Within PBE, orthorhombic BaN4Si2Sr [Cmc21] (remark: doubtful: it includes the strain energy of another functional's geometry) is found to have an E_mix (ref. BaSiN2 and SrSiN2, both Cmce) of 11.16 meV per atom.